Simulation summary

* Y4NO3 [Pm-3m]: HSE density of states within about 0.2 eV of the Fermi level 0.228 states/eV per atom, shear modulus (Hill average) 107.0 GPa, Young's modulus (Hill average) 264.8 GPa, elastic constant C11 355.5 GPa, elastic constant C12 74.09 GPa, elastic constant C44 89.04 GPa